optB88-vdW//rev-vdW-DF2 run on Al(C2H5)Cp adsorbed on Al/Cu-terminated η2-CuAl(001) (axes b < c < a) (remark: the same calculation in rev-vdW-DF2 missed its lab check) finished: formation energy (against Al(s), CH4(g) and H2(g)) = 5.86 eV
HISS run on interstitial O near the interface of HfO2 on Si(001), 0.6 Å into the Si from interface 2, the lower (001) face of Si against HfO2, bonded to 2 Si at charge 0, bonded to 1 Hf + 1 Si at charge -2, Fermi level at the VBM of Si, against O2 molecules (remark: one site in one model; its rebonding leaves an atom further out short of a bond; its depth differs with its charge; not checked against measurements) finished: formation energy (charge -2) = -0.69 eV
HSE06 run on a Si vacancy near the interface of pseudomorphic Si on Si0.75Ge0.25(001), 2.1 Å into the Si0.75Ge0.25 from interface 1, at a site bonded to 4 Si, Fermi level at the VBM of Si0.75Ge0.25, against Si (remark: one site in one model; a nearby site is lower; a lower state of another sort isn't counted; not checked against measurements) finished: formation energy (charge +2) = 4.39 eV, formation energy (charge +1) = 4.27 eV, formation energy (charge 0) = 4.31 eV, formation energy (charge -1) = 4.78 eV
RPBE//rev-vdW-DF2 run on CN adsorbed on the I-precovered (3.3 nm⁻²), Al/Co-terminated CoAl(110) surface, 0.91 nm² surface supercell (remark: the same calculation in rev-vdW-DF2 missed its lab check on clean surfaces) finished: formation energy (against CH4(g), NH3(g) and H2(g)) = 2.09 eV, change in adsorption energy from the clean surface (positive if weaker) = -0.13 eV
optB88-vdW//rev-vdW-DF2 run on adsorbed CH3C(CH)CH3 on the Mo–Si-terminated t-MoSi2(110) surface (t = tetragonal) (remark: the same calculation in rev-vdW-DF2 missed its lab check) finished: formation energy (against CH4(g) and H2(g)) = 2.59 eV
RPBE//rev-vdW-DF2 run on SiH3SiH2 on the (0001) surface of ruthenium precovered with 11.8 fluorine atoms per nm², 1.02 nm² surface supercell (remark: the same calculation in rev-vdW-DF2 missed its lab check on clean surfaces; an adsorbed state may be short-lived) finished: formation energy (against SiH4(g) and H2(g)) = -0.22 eV
r2SCAN run on indium vacancy near the interface between Al2O3 and As-terminated In0.5Ga0.5As(001), 8.4 Å into the In0.5Ga0.5As from interface 2, the lower As-terminated (001) face of In0.5Ga0.5As against Al2O3, at a site bonded to 4 As, Fermi level at the VBM of In0.5Ga0.5As, against tetragonal In (remark: one site in one model; the defect moves or rebonds away from this site; not checked against measurements) finished: formation energy (charge +3) = 3.42 eV, formation energy (charge +2) = 3.48 eV, formation energy (charge 0) = 3.55 eV
HISS run on oxygen vacancy near the a-HfO2/a-Al2O3 interface, 3-coordinated site (all Al) in a-Al2O3, 3.0 Å away from interface 1, EF at the top of the a-HfO2 valence band, μ set by molecular O2 (remark: one site in one model; not checked against measurements) finished: formation energy (charge 0) = 6.74 eV
r2SCAN run on interstitial H atom in the vicinity of the a-HfO2/a-InGaZn4O7 interface, d = 5.8 Å from interface 2 into a-HfO2, bonding: 1 O (q = +1), 2 Hf (q = -1), EF = VBM of a-InGaZn4O7, reference: molecular H2 (remark: one site in one model; its depth differs with its charge; not checked against measurements) finished: formation energy (charge -1) = 3.59 eV
DD-PBE0 run on O interstitial in amorphous In-Ga-Zn-O (In:Ga:Zn = 1:4:1), site stable as a peroxide at charge 0, O coordinated by Ga (1.94 Å) and In (2.22 Å), its partner O by Ga (1.93 Å) and Ga (2.27 Å), with EF at the CBM and the chemical potential taken from ½O2 (remark: a learned potential made the glass; not checked against measurements, and a related check on crystals missed; a single hole may be bound too weakly; one site in one model; a lower form of another sort isn't counted) finished: formation energy (charge -1) = -0.64 eV
HISS run on interstitial H near the Ge(110)/GeO2 interface, 7.7 Å into the Ge from interface 1, bonded to 2 Ge at charge +1 and to 1 Ge at charge -1, EF at the Ge VBM, vs. H2 molecules (remark: one site in one model; not checked against measurements) finished: formation energy (charge +1) = 1.14 eV, formation energy (charge 0) = 1.99 eV
r²SCAN+rVV10//rev-vdW-DF2 run on CCCHC(CF2)O* on Al/Cu-terminated θ-CuAl2(101) (remark: the same calculation in rev-vdW-DF2 missed its lab check) finished: formation energy (against CH4(g), H2O(g), HF(g) and H2(g)) = 8.98 eV